Simulation summary

rutile GeO2 (space group P42/mnm), Au on Ge's site, charge -1, spin 1, about D2h symmetry, nucleus: Ge with 6 O at 1.84 to 1.91 Å, 3.44 Å from the atom with the most spin, mean of 4 alike | DFT-HSE06 (remark: the isotropic part lacks core polarization) | ⁷³Ge Fermi contact hyperfine interaction -0.41 MHz | ⁷³Ge axial hyperfine parameter b (defined by A∥ = a + 2b) -0.12 MHz
diamond-cubic Ge (space group Fd-3m), interstitial C, at the measured lattice, charge +1, spin 1/2, about C2v symmetry, nucleus: Ge with 1 C at 1.86 Å and 2 Ge at 2.39 Å, 1.86 Å from the atom with the most spin | PBEsol on HSE06 geometries (remark: the isotropic part lacks core polarization) | ⁷³Ge Fermi contact hyperfine interaction 6.96 MHz | ⁷³Ge axial hyperfine parameter b (defined by A∥ = a + 2b) 0.31 MHz
zinc-blende SiGe (space group F-43m), Ni on Si's site, an ordered alloy, charge -2, spin 1, about C3v symmetry, nucleus: Ge with 1 Ni at 2.33 Å and 3 Si at 2.37 Å, 2.33 Å from the atom with the most spin | r²SCAN on HSE06 geometries (remark: rough, as it's sensitive to the k-mesh; the isotropic part lacks core polarization) | ⁷³Ge Fermi contact hyperfine interaction 3.61 MHz | ⁷³Ge axial hyperfine parameter b (defined by A∥ = a + 2b) 0.11 MHz